Simulation summary

Q: What does RPBE-D3//r2SCAN+rVV10 give for ZrCp(NMe2)3 adsorbed on bare InP(110) (coverage 0.68 per nm², intact) (remark: the same calculation in r2SCAN+rVV10 missed its lab check)?
A: The adsorption energy (negative if bound) is -1.15 eV.